{"formula": "gaseous [(ZnCl2)2]⁻", "case": "doublet, rearranged, anion of: zinc dichloride dimer", "xc": "ωB97X-D3(BJ)", "lowest Hirshfeld spin population among the chlorine atoms": 0.00, "maximum Hirshfeld atomic spin population for Cl": 0.06}